Simulation summary

[optB88-vdW//rev-vdW-DF2] MoOCl4* → MoCl4* + O* on Si-terminated Mo3Si(110) with 8.9 Si/nm² preadsorbed, in-plane cell area 1.35 nm² (remark: the same calculation in rev-vdW-DF2 missed its lab check on clean surfaces' barriers; the surface itself rearranges; only an estimate, as no saddle converged; it binds differently on the clean surface): change in apparent activation energy relative to the clean surface, both measured from the gas phase = 2.15 eV
[optB88-vdW//rev-vdW-DF2] the reaction AlCl3* → AlCl2* + Cl* on Al-terminated Al3Ti(110) precovered with 8.6 Br per nm², 1.4 nm² cell (remark: the same calculation in rev-vdW-DF2 missed its lab check on clean surfaces' barriers; the layer has a lower arrangement that the search missed; the surface itself rearranges; the layer rearranges into a higher form than its reference, and a lower one may exist; may include a further rebuilding of the surface; only an estimate, as no saddle converged; it binds differently on the clean surface): change in apparent activation energy relative to the clean surface, both measured from the gas phase = 1.99 eV
[r2SCAN+rVV10//rev-vdW-DF2] bond scission in Al(CH3)2Cl* to give Al(CH3)Cl* and CH3* on Al-terminated Al3Ta(110) with a pre-existing F adlayer of 15.1 atoms per nm², in-plane cell area 1.4 nm² (remark: the same calculation in rev-vdW-DF2 missed its lab check on clean surfaces' barriers; the layer has a lower arrangement that the search missed; the saddle has no imaginary mode on a rigid slab; the surface itself rearranges; counts from the reactant's rearranged layer; the search may have missed a lower arrangement of the layer; may include a further rebuilding of the surface; it binds differently on the clean surface; the clean surface's value is doubtful): change in apparent activation energy relative to the clean surface, both measured from the gas phase = 1.10 eV
[r2SCAN+rVV10//rev-vdW-DF2] the reaction Sc(Me-amd)Cp2* → ScCp2* + Me-amd* on Al/Sc-terminated Al3Sc(111) precovered with 2.5 CH3CH(CH2)CH3 per nm², 2.03 nm² cell, Me-amd: N,N'-dimethylacetamidinate (remark: the same calculation in rev-vdW-DF2 missed its lab check on clean surfaces' barriers; the barrier may be far too high, as the path may not begin at the reactant's lowest pose; the clean surface's value is doubtful; it binds differently on the clean surface): change in apparent activation energy relative to the clean surface, both measured from the gas phase = 2.03 eV
[r2SCAN+rVV10//rev-vdW-DF2] dissociation of adsorbed MoCl5 into adsorbed MoCl4 and Cl on Si-precovered Mo(321) (5.4 Si atoms per nm²), in-plane cell area 1.11 nm² (remark: the same calculation in rev-vdW-DF2 missed its lab check on clean surfaces' barriers; the clean surface was searched harder than the layer; the clean surface's value is doubtful): change in apparent activation energy relative to the clean surface, both measured from the gas phase = 3.17 eV
[optB88-vdW//rev-vdW-DF2] the reaction N2H4* → 2 NH2* on Ru(10-15) precovered with 1.8 (EtCp) per nm², 1.69 nm² cell (remark: the same calculation in rev-vdW-DF2 missed its lab check on clean surfaces' barriers; the clean surface's cell may differ in width): change in apparent activation energy relative to the clean surface, both measured from the gas phase = 0.47 eV
[r2SCAN+rVV10//rev-vdW-DF2] reaction Rh(EtCp)(cod)* → Rh(EtCp)* + cod* on Rh(211) precovered with 7.9 NH per nm², 1.78 nm² cell, cod: 1,5-cyclooctadiene (remark: the same calculation in rev-vdW-DF2 missed its lab check on clean surfaces' barriers; the energy of spin polarization is rev-vdW-DF2's; the clean surface was searched harder than the layer; DFT didn't follow the whole path; the slab's lower magnetic state isn't used; it binds differently on the clean surface; the clean surface's value is doubtful): change in apparent activation energy relative to the clean surface, both measured from the gas phase = 4.01 eV
[rev-vdW-DF2] Co(CH2CHCH2)(CO)3* → Co(CH2CHCH)(CO)3* + H* on CoSi2(111), Si-terminated, 2.7 N(CH3)2 nm⁻² precoverage, in-plane cell area 1.49 nm² (remark: this method missed its lab check on clean surfaces' barriers; it binds differently on the clean surface): change in apparent activation energy relative to the clean surface, both measured from the gas phase = 0.19 eV